[r2SCAN+rVV10] orthorhombic Ag2CdGeTe2Se2 (space group No. 42): C44 = 13.0 GPa, C55 = 18.0 GPa, C66 = 7.8 GPa
[r2SCAN+rVV10] orthorhombic KHC4O4F2 (space group No. 57): C44 = 7.2 GPa, C55 = 3.9 GPa, C66 = 22.6 GPa